Calculated properties

BEEF-vdW run on monoclinic Y3Pt2Zn9 (C2/m, no. 12), neutral Pt on the Zn site (5-fold site), 28-atom cell, chemical potentials of the pure elements (remark: doubtful: it includes the strain energy of another functional's geometry) finished: defect formation energy = -1.01 eV
HSE06 run on tetragonal TaRh2Al (I4/mmm, no. 139), neutral Al on the Rh site, 32-atom cell, chemical potentials of the pure elements (remark: doubtful: it includes the strain energy of another functional's geometry) finished: defect formation energy = 2.46 eV
PBEsol run on Ti2TaNi2Al5 (P4/mbm), neutral Ta-on-Ni antisite, 40-atom cell finished: mean density of states in a window of roughly ±0.4 eV centred on EF = 0.622 states/eV per atom
r²SCAN run on monoclinic SrV2O5 (P21/m, no. 11), neutral missing O atom (next to 3 V), 32-atom supercell finished: calculated largest eigenvalue gap in the neighborhood of the Fermi level = 0.954 eV, calculated energy gap between occupied and unoccupied states = 0.954 eV
SG4 run on orthorhombic La2Rh2Ga (Cmce, no. 64) (remark: doubtful: it includes the strain energy of another functional's geometry) finished: heat of formation = -0.74 eV/atom
MACE-MPA-0 (machine-learned potential) run on orthorhombic Mn2Fe10CoNi (Amm2, no. 38) finished: heat of formation = 0.06 eV/atom
LAK run on orthorhombic Zr2PtPd (Pmn21, no. 31) finished: mean density of states in a window of roughly ±0.4 eV centred on EF = 0.709 states/eV per atom
r2SCAN+D3(BJ)-ATM run on tetragonal CZTSe (I-42m, no. 121), W-for-Sn substitution, site fraction 1/4 (remark: doubtful: the moment doesn't fit the electron count, so bands are partly filled on this k-mesh) finished: total magnetic moment per cell = 1.894 μ_B, highest spin magnetic moment among all atomic sites = 1.228 μ_B
r²SCAN run on HMnCl3, In substituting for Mn in a sheet, 1 in 6 (remark: not the ground state) finished: substitution energy = 1.94 eV
r²SCAN run on LiSr3NbO6 (R-3c), Pt substituting for Li, 1 in 4 finished: substitution energy = 4.47 eV
r²SCAN run on half-Heusler TiNiGe (F-43m, no. 216) finished: Voigt–Reuss–Hill shear modulus = 94.13 GPa, isotropic Young's modulus in the Voigt–Reuss–Hill (VRH) scheme = 236.0 GPa, C11 = 268.2 GPa, C12 = 105.6 GPa, C44 = 103.8 GPa, νH = 0.254
r²SCAN run on Hf3VC4 (Pm-3m) finished: mean density of states in a window of roughly ±0.4 eV centred on EF = 0.331 states/eV per atom
HISS run on monoclinic La4Pt2Pd6Al7Ni (C2, no. 5), closely spaced dopants (remark: doubtful: it includes the strain energy of another functional's geometry) finished: defect pairing energy (negative when pairing is favourable) = -0.095 eV
HISS run on (100)-oriented tetragonal SrCaGe surface (P4/nmm, no. 129), 12.2 Å thick film finished: calculated band gap Eg = 0.44 eV
r²SCAN run on trigonal Co4Pd3Ni3 (P3m1, no. 156), In-for-Pd substitution (site 1 of 3), with 8.33% indium finished: mean density of states in a window of roughly ±0.4 eV centred on EF = 0.963 states/eV per atom, spin polarization around the Fermi energy = -67.34 %, total magnetic moment per cell = 42.5 μ_B, highest spin magnetic moment among all atomic sites = 2.120 μ_B
LDA run on tetragonal InGa5Al2N8 (P-4m2, no. 115), Si-for-N substitution (next to 1 Al and 3 Ga), site fraction 1/16 (remark: doubtful: it includes the strain energy of another functional's geometry) finished: substitution energy = 5.86 eV
r²SCAN run on YAu4Zn3 (R-3m), (10-10) surface, 6.4 Å film (remark: doubtful: it includes the strain energy of another functional's geometry) finished: specific surface energy = 1.04 J/m^2
r²SCAN run on alpha-SrGeP2O8 finished: calculated largest eigenvalue gap in the neighborhood of the Fermi level = 5.299 eV, calculated energy gap between occupied and unoccupied states = 5.299 eV
BLYP run on MgRuO4, (001)-cut slab, ~10 Å thick, indexed on the ordered crystal's axes, outermost O replaced by Se (remark: doubtful: the cells may be in different spin or electronic states, so their differences needn't come from the stated change) finished: mean density of states in a window of roughly ±0.2 eV centred on EF = 0.488 states/eV per atom
r²SCAN run on (110)-oriented tetragonal Y4ScSe4 surface (I4/m, no. 87), 12.3 Å thick film finished: specific surface energy = 0.82 J/m^2
r²SCAN run on tetragonal Y4RuNi3 (P4/mmm, no. 123) finished: heat of formation = -0.35 eV/atom
PBEsol run on (010)-oriented monoclinic KHO surface (P21/c, no. 14), 3.9 Å thick film finished: electron affinity = 1.11 eV
r²SCAN run on tetragonal Cu2MnSiSe4 (I-42m, no. 121) finished: calculated largest eigenvalue gap in the neighborhood of the Fermi level = 0.911 eV, calculated energy gap between occupied and unoccupied states = 0.911 eV
PBEsol run on neodymium monotelluride, (001)-cut slab, ca. 10 Å thick, outermost neodymium exchanged for yttrium finished: magnetization M = 0.61 Bohr magnetons per atom